Calculated properties

According to DFT (r2SCAN), a complex of a substitutional scandium impurity at the hafnium site and a substitutional lanthanum impurity at the hafnium site (ScHf–LaHf) in monoclinic hafnium oxide (remark: the host may rearrange around La_Hf–Sc_Hf(0)) has a metastable ε(0/-1) − Ev of 0.44 eV.